DFT results

Task: estimate the HSE06 result for a Pd substitutional on Hf in HZO (P2_1) (an ordered alloy).
Answer: nearest-neighbour distance dNN of Pd (neighbour: O), charge -1 2.02 Å, displacement of Pd from the lattice site in charge state -1 0.29 Å, nearest-neighbour distance dNN of Pd (neighbour: O), charge -2 2.01 Å, displacement of Pd from the lattice site in charge state -2 0.30 Å, nearest-neighbour distance dNN of Pd (neighbour: O), charge -3 2.12 Å and displacement of Pd from the lattice site in charge state -3 0.42 Å

Task: estimate the HSE06 result for a Pd substitutional on La in bixbyite lanthanum oxide (on the 8a site with 6 O neighbours at a mean 2.45 Å) (remark: this charge state isn't settled).
Answer: nearest-neighbour distance dNN of Pd (neighbour: O), charge -1 2.16 Å, displacement of Pd from the lattice site in charge state -1 0.00 Å, nearest-neighbour distance dNN of Pd (neighbour: O), charge -2 2.09 Å, displacement of Pd from the lattice site in charge state -2 1.27 Å, nearest-neighbour distance dNN of Pd (neighbour: O), charge -3 2.09 Å and displacement of Pd from the lattice site in charge state -3 1.49 Å